zinc-blende GaP in F-43m, magnesium–cadmium defect pair (MgGa–CdGa), charge -1, spin 1/2, about Cs symmetry, nucleus: P with 4 Ga at 2.36 to 2.37 Å, 7.72 Å from the atom with the most spin | HSE (remark: the isotropic part lacks core polarization) | isotropic hfcc a(³¹P): 16.2 MHz | ³¹P anisotropic hyperfine coupling constant b (A∥ = a + 2b): 13.0 MHz